First-principles data

Q: What does RPBE//rev-vdW-DF2 give for HCO adsorbed on Ir(211) precovered with 1.6 (EtCp) per nm² (1.82 nm² cell) (remark: the same calculation in rev-vdW-DF2 missed its lab check on clean surfaces)?
A: The E_form (ref. CH4(g), H2O(g), H2(g)) is 1.25 eV.

Q: What does rev-vdW-DF2 give for SiFI2* on Co/Si-terminated CoSi2(110) (remark: this method missed its lab check)?
A: The formation energy relative to HF(g), SiH4(g), HI(g) and H2(g) is -4.21 eV.

Q: What does HISS give for oxygen vacancy near the HfO2/GaAs(110) interface (0.8 Å into the amorphous HfO2 from interface 1, the upper (110) face of GaAs against HfO2, at a site bonded to 1 Ga + 2 Hf, Fermi level at the VBM of GaAs, against O2 molecules) (remark: one site in one model; not converged with the cell's size; not checked against measurements)?
A: The formation energy for a defect charge of -1 is 6.81 eV and the formation energy for a defect charge of -2 is 8.05 eV.

Task: estimate the rev-vdW-DF2 result for CHOH adsorbed on Ru(0001) precovered with 4.9 C2H5 per nm² (1.02 nm² cell) (remark: this method missed its lab check on clean surfaces; the layer rearranges into a higher form than its reference, and a lower one may exist; an adsorbed state may be short-lived; the layer has a lower arrangement that the search missed; the search may have missed a lower arrangement of the layer).
Answer: E_form (ref. CH4(g), H2O(g), H2(g)) 1.62 eV and weakening of adsorption relative to the clean surface (positive if weaker) 0.47 eV

Task: estimate the RPBE//rev-vdW-DF2 result for Ni(CH2CHCH2)Cp adsorbed on Si-terminated NiSi2(111) precovered with 5.2 CH3 per nm² (in-plane cell area 1.15 nm²) (remark: the same calculation in rev-vdW-DF2 missed its lab check on clean surfaces).
Answer: formation energy with respect to gas-phase allyl(cyclopentadienyl)nickel 1.38 eV and weakening of adsorption relative to the clean surface (positive if weaker) 1.82 eV

Task: estimate the optB88-vdW//rev-vdW-DF2 result for the cyclic adsorbate cyclo[CH2CH2CH2CH2CH2CH2CH2CH] on a Rh(100) slab (remark: the same calculation in rev-vdW-DF2 missed its lab check).
Answer: reaction energy of formation from gaseous CH4 and gaseous H2 5.03 eV

Task: estimate the hybrid DFT (HSE06) result for an N vacancy near the interface of Si3N4 on polar GaN surfaces (6.0 Å into the GaN from interface 2, the N face, (000-1), of GaN against Si3N4, at a site bonded to 4 Ga, Fermi level at the VBM of GaN, against N2 molecules) (remark: one site in one model; not checked against measurements).
Answer: formation energy for a defect charge of +3 0.21 eV, formation energy for a defect charge of +2 0.68 eV, formation energy for a defect charge of +1 1.09 eV, formation energy for a defect charge of 0 4.04 eV and formation energy for a defect charge of -1 7.08 eV

Task: estimate the RPBE//rev-vdW-DF2 result for CH3C(CH2)CH2* on Hf/N-terminated HfN(100) (remark: the same calculation in rev-vdW-DF2 missed its lab check).
Answer: reaction energy of formation from gaseous CH4 and gaseous H2 3.38 eV

Task: estimate the DFT (r2SCAN) result for H at an interstitial site near the interface between HfO2/SiO2 and strained Si0.75Ge0.25(001) (in-plane lattice parameter of Si) (0.3 Å into the amorphous SiO2 from interface 4, the lower (001) face of Si0.75Ge0.25 against SiO2, bonded to 1 O at charge +1, bonded to 1 Si at charge -1, Fermi level at the VBM of Si0.75Ge0.25, against H2 molecules) (remark: one site in one model; its depth differs with its charge; not checked against measurements).
Answer: formation energy for a defect charge of +1 0.52 eV

Q: What does hybrid DFT (HSE06) give for an O vacancy near the interface of SiO2 on Si3N4 (model 2) (site in the amorphous SiO2 film, 1.3 Å off interface 1, CN = 2 (Si), electron chemical potential at the a-Si3N4 VBM, with respect to O2 molecules) (remark: one site in one model; not checked against measurements)?
A: The formation energy for a defect charge of 0 is 5.87 eV.

Task: estimate the HISS result for C_i near the Al2O3/4H-SiC(0001) interface (4.0 Å into the amorphous Al2O3 from interface 2, the C face, (000-1), of 4H-SiC against Al2O3, bonded to 1 Al + 2 O at charge +2, bonded to 5 Al at charge -4, Fermi level at the VBM of 4H-SiC, against graphite) (remark: one site in one model; includes a wider rearrangement of the stack; the defect moves or rebonds away from this site; its depth differs with its charge; not checked against measurements).
Answer: formation energy for a defect charge of -4 14.90 eV

Q: What does r2SCAN+rVV10//rev-vdW-DF2 give for SiH2CH3 adsorbed on Ni/Si-terminated NiSi(111) precovered with 0.6 iPr-dad per nm² (1.54 nm² cell, iPr-dad: 1,4-diisopropyl-1,4-diazabutadiene) (remark: the same calculation in rev-vdW-DF2 missed its lab check on clean surfaces)?
A: The E_form (ref. CH4(g), SiH4(g), H2(g)) is -0.82 eV.

Q: What does optB88-vdW//rev-vdW-DF2 give for AlCl2 adsorbed on Al/Cu-terminated θ-CuAl2 (101) slab (remark: the same calculation in rev-vdW-DF2 missed its lab check)?
A: The formation energy relative to Al(s), HCl(g) and H2(g) is -3.22 eV.

Task: estimate the optB88-vdW//rev-vdW-DF2 result for adsorbed SiH3SiHSiH3 on Si-terminated Mo3Si(110) carrying 8.9 pre-adsorbed Cl per nm² (in-plane cell area 1.35 nm²) (remark: the same calculation in rev-vdW-DF2 missed its lab check on clean surfaces; the layer rearranges into a higher form than its reference, and a lower one may exist).
Answer: reaction energy of formation from gaseous SiH4 and gaseous H2 0.59 eV

Task: estimate the DFT (r2SCAN) result for an O vacancy near the o-HfO2(100)/a-SiO2 interface (0.7 Å into the orthorhombic HfO2 from interface 1, at a site bonded to 2 Hf, Fermi level at the VBM of orthorhombic HfO2, against O2 molecules) (remark: one site in one model; a lower state of another sort isn't counted; not checked against measurements).
Answer: formation energy for a defect charge of +2 -0.91 eV

Task: estimate the optB88-vdW//rev-vdW-DF2 result for SiHCl2 adsorbed on Si-terminated MnP-type RhSi(011) (axes b < a < c) precovered with 4.4 PF3 per nm² (in-plane cell area 1.58 nm²) (remark: the same calculation in rev-vdW-DF2 missed its lab check on clean surfaces).
Answer: E_form (ref. HCl(g), SiH4(g), H2(g)) -1.79 eV

Task: estimate the rev-vdW-DF2 result for the SiH2OCH3/HfSi(210) adsorption system (Si-terminated surface, crystal axes chosen so that b < c < a) (remark: this method missed its lab check).
Answer: formation energy relative to CH4(g), H2O(g), SiH4(g) and H2(g) -1.03 eV

Q: What does RPBE//rev-vdW-DF2 give for SiClF adsorbed on Si-terminated ZrSi2(021) (axes c < a < b) (remark: the same calculation in rev-vdW-DF2 missed its lab check)?
A: The formation energy relative to HF(g), SiH4(g), HCl(g) and H2(g) is -2.21 eV.

Q: What does r2SCAN+rVV10//rev-vdW-DF2 give for Ir(CH2CHCH) adsorbed on Si-terminated IrSi(011) (axes b < a < c) carrying 2.5 preadsorbed Cl per nm² (in-plane cell area 1.57 nm²) (remark: the same calculation in rev-vdW-DF2 missed its lab check on clean surfaces)?
A: The formation energy relative to Ir(s), CH4(g) and H2(g) is 3.35 eV and the weakening of adsorption relative to the clean surface (positive if weaker) is -0.05 eV.

Task: estimate the RPBE//rev-vdW-DF2 result for NH2 adsorbed on Mo(110) with an I precoverage of 6.2 nm⁻² (in-plane cell area 1.12 nm²) (remark: the same calculation in rev-vdW-DF2 missed its lab check on clean surfaces).
Answer: reaction energy of formation from gaseous NH3 and gaseous H2 -0.17 eV and weakening of adsorption relative to the clean surface (positive if weaker) 0.56 eV

Q: What does optB88-vdW//rev-vdW-DF2 give for OH adspecies on the Al termination of Ni2Al3(10-11) (remark: the same calculation in rev-vdW-DF2 missed its lab check)?
A: The reaction energy of formation from gaseous H2O and gaseous H2 is -1.93 eV.

Task: estimate the HISS result for a P vacancy near the interface of Al2O3 on InP(001) with In surface termination (2.0 Å into the InP from interface 1, the upper cation-terminated (001) face of InP against Al2O3, at a site bonded to 4 In, Fermi level at the VBM of InP, against black P) (remark: one site in one model; not checked against measurements).
Answer: formation energy for a defect charge of +3 0.46 eV and formation energy for a defect charge of +2 1.19 eV

Task: estimate the DD-PBE0 result for O_i defect in amorphous In-Ga oxide, cation ratio In:Ga = 1:5 (at a site where it sits at charge 0 as a peroxide ion, one O bonded to Ga at 1.97 and 2.01 Å, the other O to Ga at 1.95 Å and In at 2.23 Å, EF at the CBM, referenced to ½O2) (remark: a learned potential made the glass; not checked against measurements, and a related check on crystals missed; a single hole may be bound too weakly; one site in one model).
Answer: energy of formation for charge state -1 -0.20 eV

Task: estimate the hybrid DFT (HSE06) result for H_i near the interfaces of the HfO2/SiO2/Si(001) stack (4.8 Å into the amorphous HfO2 from interface 2, the first interface of SiO2 with HfO2, bonded to 1 O at charge +1, bonded to 3 Hf at charge -1, Fermi level at the VBM of Si, against H2 molecules) (remark: one site in one model; not checked against measurements).
Answer: formation energy for a defect charge of +1 0.29 eV and formation energy for a defect charge of -1 0.68 eV

Task: estimate the hybrid DFT (HSE06) result for a silicon vacancy close to the Si(001)/Si2N2O interface (4-fold Si-coordinated site in Si, 5.0 Å away from interface 2, EF = EV(Si), μ from elemental Si) (remark: one site in one model; not checked against measurements).
Answer: formation energy for a defect charge of 0 3.26 eV

Task: estimate the rev-vdW-DF2 result for AlH(CH3) adspecies on the Al termination of NiAl(100) (remark: this method missed its lab check).
Answer: formation energy using bulk aluminum and the gas-phase CH4 molecule as references -0.80 eV

Q: What does RPBE//rev-vdW-DF2 give for SiH2Cl adsorbed on the (100) face of CoSi terminated by both cobalt and silicon and already bearing 13.7 silicon adatoms per square nanometer (in-plane cell area 1.17 nm²) (remark: the same calculation in rev-vdW-DF2 missed its lab check on clean surfaces)?
A: The E_form (ref. SiH4(g), HCl(g), H2(g)) is -1.25 eV and the weakening of adsorption relative to the clean surface (positive if weaker) is 0.14 eV.

Q: What does rev-vdW-DF2 give for Si-terminated tetragonal WSi2(112) with 12.1 O per nm² preadsorbed plus a further adsorbed O atom (in-plane cell area 1.24 nm²) (remark: this method missed its lab check on clean surfaces; the surface itself rearranges; the layer rearranges into a higher form than its reference, and a lower one may exist; may include a further rebuilding of the surface)?
A: The reaction energy of formation from gaseous H2O and gaseous H2 is -1.00 eV and the weakening of adsorption relative to the clean surface (positive if weaker) is -0.05 eV.

Task: estimate the hybrid DFT (HSE06) result for Al on Zr's site near the interface of amorphous ZrO2 on amorphous Al2O3 (4.7 Å into the amorphous ZrO2 from interface 1, at a site bonded to 6 O, Fermi level at the VBM of amorphous ZrO2, against fcc Al and hcp Zr) (remark: one site in one model; a hybrid's energy for a metal is a doubtful reference; not checked against measurements).
Answer: formation energy for a defect charge of 0 4.52 eV and formation energy for a defect charge of -1 5.35 eV

Q: What does r2SCAN+rVV10//rev-vdW-DF2 give for Ni(CH2CHCH2)Cp adsorbed on Ni-terminated δ-Ni2Si(100) (axes b < a < c) precovered with 13.4 Si per nm² (1.05 nm² cell) (remark: the same calculation in rev-vdW-DF2 missed its lab check on clean surfaces)?
A: The formation energy with respect to gas-phase allyl(cyclopentadienyl)nickel is -2.60 eV.

Q: What does hybrid DFT (HSE06) give for interstitial O near the interface of SiO2 on Si0.75Ge0.25(001) strained to Si (1.8 Å into the Si0.75Ge0.25 from interface 1, bonded to 2 Si at charge 0, bonded to 2 Si at charge -2, Fermi level at the VBM of Si0.75Ge0.25, against O2 molecules) (remark: one site in one model; the defect moves or rebonds away from this site; not checked against measurements)?
A: The formation energy for a defect charge of 0 is -3.79 eV.

Task: estimate the HISS result for interstitial O near the interface of amorphous HfO2 on amorphous InGaZnO4 (0.0 Å into the amorphous HfO2 from interface 1, bonded to 2 O at charge +2, bonded to 1 Ga + 1 Hf + 1 Zn at charge -2, Fermi level at the VBM of amorphous InGaZnO4, against O2 molecules) (remark: one site in one model; includes a wider rearrangement of the stack; the defect moves or rebonds away from this site; not converged with the cell's size; its depth differs with its charge; not checked against measurements).
Answer: formation energy for a defect charge of -2 4.30 eV